1. trigonal Pt₉AlGa₂ [#164]: mBEEF volume per atom 14.2 Å³/atom
2. hexagonal LaNiAl [#189]: SevenNet-0 (machine-learned potential) volume per atom 20.1 Å³/atom
3. tetragonal MoCu₂Ni [#123]: r²SCAN+rVV10 (remark: doubtful: a missing or small moment may come from starting with too little spin, or none) volume per atom 12.4 Å³/atom
4. trigonal SiGe [#164], biaxial ε∥ = +0.75%, (0001) plane: DFT-HSE06 volume per atom 21.6 Å³/atom
5. tetragonal AgGa₂SbSe₂ [#119]: PET-MAD-S 1.6 (machine-learned potential) volume per atom 26.5 Å³/atom
6. orthorhombic B₄PN₃ [#44]: rVV10 volume per atom 11.1 Å³/atom
7. monoclinic Ca₂FeN₂ [#12]: MACE-MPA-0 (machine-learned potential) (remark: not the ground state) volume per atom 15.3 Å³/atom
8. La2I5Br [Amm2]: SevenNet-l3i5+D3(BJ) (machine-learned potential) volume per atom 36.9 Å³/atom
9. Si5GeSn4 [R3m], at 1 GPa: DFT-r2SCAN volume per atom 25.6 Å³/atom
10. trigonal HfNb₂TaN₄ [#156]: DFT-PBEsol volume per atom 10.7 Å³/atom
11. tetragonal Hf₃Ru₂Au [#123]: DFT-PBEsol volume per atom 17.4 Å³/atom
12. tetragonal Ba₄CaBi₂O₂ [#123]: HISS+SOC volume per atom 32.4 Å³/atom